Calculated properties

Task: estimate the r²SCAN result for the zinc iron oxide ZnFeO<sub>4</sub> (P2/c).
Answer: maximum magnetic moment on an individual atom 2.03 μB, volume magnetization μ<sub>0M</sub> 0.00 T and E(lowest non-FM order) − E(FM) -5 meV per magnetic atom

Q: What does r²SCAN give for intermetallic Mg<sub>3</sub>ZrIr<sub>4</sub> (P4/mmm)?
A: The net spin moment is 0.00 μB/atom.

Task: estimate the r²SCAN+rVV10 result for Th5As4Te (R-3m).
Answer: density 9.50 g/cm^3, E<sub>compound</sub> − E<sub>competing</sub> phases 5 meV atom⁻¹, cohesion energy 6.18 eV per atom and DOS(E<sub>F</sub>) 0.58 per eV per atom

Q: What does r²SCAN give for the (11-20) surface of CdInSbTe (R3m)?
A: The ionization potential (IP) is 5.11 eV.

Q: What does r²SCAN give for the (120) surface of YAlN2 (Pmc21)?
A: The surface energy is 1.37 J/m2.

Q: What does Boltzmann equation in r²SCAN give for the zinc beryllium telluride ZnBe<sub>2</sub>Te<sub>3</sub> (Cc)?
A: The fraction of the phonon thermal conductivity carried by interband tunneling at 300 K (r2SCAN BTE) is 0.59 %, the lattice thermal conductivity anisotropy ratio κ<sub>max</sub>/κ<sub>min</sub> at 300 K (BTE, r2SCAN) is 1.16, the minimum over directions of the r2SCAN lattice thermal conductivity (LTC) at 300 K is 16.0 W m⁻¹ K⁻¹, the mean relative phonon linewidth at 300 K (BTE, r2SCAN) is 0.53 % and the direction-averaged lattice contribution to the thermal conductivity at 300 K from Boltzmann transport theory at the r2SCAN level is 17.45 W m⁻¹ K⁻¹.

Task: estimate the constrained RPA (on r²SCAN's bands without spin) result for YMoO3 (Pnma) (bands: r2scan).
Answer: partially screened Coulomb interaction U of the frontier d bands (cRPA) 2.8 eV, cRPA Hund's coupling J for the frontier d bands 0.30 eV, U_cRPA/W for the frontier d states 1.26 and ratio of the intersite electron-transfer energy cost to the hopping-induced orbital broadening 1.84

Task: estimate the r²SCAN result for intermetallic La<sub>2</sub>Cu<sub>7</sub>Ga<sub>3</sub> (P2/m).
Answer: net spin moment 0.00 μB/atom

Q: What does r²SCAN give for the sodium magnesium molybdenum oxide Na<sub>2</sub>Mg<sub>3</sub>Mo<sub>4</sub>O<sub>16</sub> (P1)?
A: The bulk modulus B is 61 GPa.

Task: estimate the HSE06, on the structure from r²SCAN result for As<sub>4</sub>S<sub>10</sub> (arsenic(V) sulfide) (R3c).
Answer: ε<sub>∞</sub> (HSE06) 3.79

Task: estimate the r²SCAN result for the cobalt nickel silicide CoNiSi<sub>4</sub> (R-3m).
Answer: bulk modulus B 188 GPa

Q: What does r²SCAN give for intermetallic Ho<sub>3</sub>Cd<sub>8</sub> (R-3m)?
A: The cell volume per atom is 23.2 Å^3/atom.

Q: What does r²SCAN give for ZnIn<sub>2</sub>Te<sub>4</sub> (zinc indium telluride) (I-4)?
A: The r2SCAN-calculated ε<sub>inf</sub> is 8.53.

Q: What does r²SCAN+rVV10 give for the bismuth indium telluride BiIn<sub>3</sub>Te<sub>2</sub> (P-3m1)?
A: The rigidity modulus is 21 GPa and the modulus of elasticity is 55 GPa.

Task: estimate the an optimally tuned hybrid with spin-orbit coupling result for BaSbF<sub>5</sub> (Pbcm).
Answer: calculated energy band gap 8.34 eV

Task: estimate the r²SCAN result for intermetallic BaAu<sub>2</sub>Sn<sub>2</sub> (P4/nmm).
Answer: average interband ε<sub>2</sub> from 800 to 2500 nm 25.3, average 700–1350 nm optical absorption per particle volume for a small spherical nanoparticle in water 6.8 μm² per μm³ and average 400–700 nm optical absorption per particle volume for a small spherical nanoparticle in water 20.7 μm² per μm³

Q: What does r²SCAN+rVV10 with independent particles and HSE06's gap, where absorption reaches 1 per μm give for the calcium mercury cadmium sulfide Ca<sub>2</sub>HgCdS<sub>4</sub> (I-42m) (remark: by direct transitions alone, 0.13 eV above the indirect gap)?
A: The photon energy at which the absorption coefficient reaches 1 μm⁻¹ is 2.71 eV.

Task: estimate the Boltzmann equation in r²SCAN result for MgHgSi<sub>2</sub>P<sub>4</sub> (I-4).
Answer: fraction of the phonon thermal conductivity carried by interband tunneling at 300 K (r2SCAN BTE) 1.65 %, lattice thermal conductivity anisotropy ratio κ<sub>max</sub>/κ<sub>min</sub> at 300 K (BTE, r2SCAN) 1.01, r2SCAN BTE phonon thermal conductivity κ<sub>ph</sub> in the direction of poorest heat conduction at 300 K 7.21 W m⁻¹ K⁻¹, mean relative phonon linewidth at 300 K (BTE, r2SCAN) 1.20 %, direction-averaged lattice contribution to the thermal conductivity at 300 K from Boltzmann transport theory at the r2SCAN level 7.26 W m⁻¹ K⁻¹ and direction-averaged κ<sub>L</sub> (r2SCAN, 300 K, 20 nm grains) 2.16 W m⁻¹ K⁻¹

Task: estimate the Boltzmann equation in PET-MAD, on a structure that the potential relaxed and DFT didn't result for Sc<sub>4</sub>SnGe<sub>2</sub>O<sub>12</sub> (P-1) (temperature: 300, grain: 20).
Answer: relative coherence contribution to the lattice thermal conductivity at 300 K (BTE, machine-learned potential) 23.93 %, four-phonon scattering fraction for heat-carrying phonons at 300 K (BTE, MLIP) 6.0 %, κ-weighted median phonon MFP (MLIP, BTE, 300 K) 12.2 nm, κ<sub>L</sub> along a at 300 K (MLIP, BTE) 3.02 W m⁻¹ K⁻¹, phononic thermal conductivity κ<sub>ph</sub> parallel to the crystallographic b axis at 300 K from the BTE with a machine learning potential (MLP) 3.85 W m⁻¹ K⁻¹ and κ<sub>ph</sub> ∥ c (300 K, BTE, ML potential) 2.91 W m⁻¹ K⁻¹

Q: What does r²SCAN give for Sc<sub>4</sub>GeS<sub>3</sub> (I4/mmm)?
A: The r2SCAN electron-phonon resistivity at 300 K in the lowest-resistivity direction, including any SOC correction is 21.36 micro-ohm cm.

Q: What does r²SCAN give for intermetallic FeGa<sub>2</sub>Al<sub>6</sub> (P-62m)?
A: The rigidity modulus is 48 GPa and the modulus of elasticity is 123 GPa.

Task: estimate the Boltzmann equation in r²SCAN+U result for the radium chromium oxide RaCr<sub>2</sub>O<sub>6</sub> (Cmcm) (remark: without scattering by spins).
Answer: κ<sub>L</sub>,max/κ<sub>L</sub>,min at 300 K from the r²SCAN+U phonon BTE 3.85, smallest principal value of the lattice thermal conductivity tensor at 300 K from the Boltzmann transport equation with r²SCAN+U 1.20 W m⁻¹ K⁻¹ and mean phonon thermal conductivity κ<sub>ph</sub> at 300 K calculated using r2SCAN with a Hubbard U correction 2.44 W m⁻¹ K⁻¹

Task: estimate the r²SCAN result for the (10-1) surface of LiCa3Ga3 (C2/m).
Answer: surface energy 0.67 J/m2

Q: What does r²SCAN+rVV10 give for the (100) surface of rock-salt SnTe (Fm-3m)?
A: The ionization potential (IP) is 4.15 eV.

Task: estimate the r²SCAN result for intermetallic Ni<sub>3</sub>Sn<sub>2</sub>(011) surface (Pnma) (spin-unpolarized).
Answer: surface energy 1.38 J/m2

Task: estimate the r²SCAN result for the calcium hafnium oxide Ca<sub>2</sub>HfO<sub>4</sub> (Pbam).
Answer: r2SCAN-BTE phonon thermal conductivity at 300 K, maximised over all directions 14.84 W m⁻¹ K⁻¹ and r2SCAN gain in phonon thermal conductivity at 300 K with all elements monoisotopic 0.85 %

Task: estimate the r²SCAN result for ScHf2Sn (Cmcm).
Answer: density 9.26 g/cm^3, E<sub>compound</sub> − E<sub>competing</sub> phases -23 meV atom⁻¹, cohesion energy 5.44 eV per atom and DOS(E<sub>F</sub>) 0.52 per eV per atom

Task: estimate the r²SCAN+U result for the hafnium tungsten oxide HfWO<sub>4</sub> (I4<sub>1</sub>/amd).
Answer: density 11.25 g/cm^3 and E<sub>compound</sub> − E<sub>competing</sub> phases 46 meV atom⁻¹

Task: estimate the PBEsol result for Cr<sub>5</sub>SiB<sub>2</sub> (I4/mcm) (wavelength: 350, thickness: 10).
Answer: minimum plasma energy over polarizations 3.65 eV, E<sub>p</sub>,mid/E<sub>p</sub>,max of the three principal plasma energies 0.90, optical reflectivity at a wavelength of 350 nm 52 %, negative of the ratio of the real to the imaginary part of the permittivity at 350 nm 0.06, CIE 1976 lightness (L*) 77 and CIE a* -1

Q: What does r²SCAN+DMFT at 600 K with a fixed double counting give for intermetallic Mn<sub>3</sub>FeAl<sub>4</sub> (P4/mmm) (double counting: fixed, kelvin: 600, wavelength: 555)?
A: The paramagnetic gap from the DMFT optics calculation is 0.0 eV, the reflectance at a wavelength of 555 nm from dynamical mean-field theory is 48 %, the DMFT absorption coefficient at 555 nm is 61.2 per μm, the conductivity spectral weight from 0 to 0.5 eV in DMFT, normalised to its band-theory value is 40 %, the DMFT-calculated solar-weighted absorptance of the optically smooth metal is 44 % and the T<sub>vis</sub> of a 10 nm metal film from DMFT is 31 %.

Task: estimate the r²SCANh result for double perovskite Sr<sub>2</sub>CaTeO<sub>6</sub> (remark: without LO-TO splitting).
Answer: highest Γ-point phonon frequency 751 cm-1

Q: What does strained cells' levels (r²SCAN, without spin-orbit coupling) give for BaSr<sub>2</sub>AlO<sub>4</sub>F (I4/mcm)?
A: The deformation potential constant E<sub>1</sub> for electrons is 1.2 eV.